First-principles data

- BeCd2ZnSe4 in Pm, +0.75% biaxial strain in the (100) plane: GGA-PBE orientationally averaged effective hole mass (harmonic average) 0.280 m_0, strain energy per atom 0.696 meV/atom, average in-plane stress (tensile positive) 0.677 GPa
- vacancy-ordered double perovskite rubidium hexabromostannate, -1.5% isotropic strain within the (001) plane: GGA-PBEsol (remark: doubtful) orientationally averaged effective hole mass (harmonic average) 0.988 m_0